At the PET-OMat-S+D3(BJ) (machine-learned potential) level, Be4Zn4S7Se [P3m1] shows a bulk modulus K of 84 GPa.
At the PET-OMat-S (machine-learned potential) level, HfTaN [P3m1, trigonal] shows a bulk modulus K of 211 GPa.
According to HSE06 hybrid DFT, CrMo4 [R-3m, rhombohedral] has a bulk modulus K of 284 GPa.
At the DFT (PBEsol) level, Zr6HfAl [P-6m2, hexagonal] shows a bulk modulus K of 101 GPa.
At the SOGGA11 level, SrZn2P2 [I4/mmm, tetragonal] shows a bulk modulus K of 52 GPa.
At the PET-OMAD-S (machine-learned potential) level, AlNbO4 (aluminum niobate) [F-43m, cubic] shows a bulk modulus K of 94 GPa.
At the DFT (PBEsol) level, Hf2Ti3Pt [R-3m, rhombohedral] shows a bulk modulus K of 144 GPa.
According to DFT (PBEsol), Sc4Ir2Pt [R-3m] has a bulk modulus K of 137 GPa.
According to SevenNet-0 (machine-learned potential), KGeO6I [P312, trigonal] has a bulk modulus K of 56 GPa.
According to PET-MAD-S 1.6 (machine-learned potential), Al4Se3O2 [C2/m] has a bulk modulus K of 69 GPa.
According to r2SCAN meta-GGA, Y2O3 (yttrium oxide) [R-3c, rhombohedral] has a bulk modulus K of 148 GPa. Measurements on Y2O3 (Ia-3) find a bulk modulus of 143 GPa.
At the MACE-MPA-0 (machine-learned potential) level, ScZrTi2As2 [I4mm] shows a bulk modulus K of 139 GPa.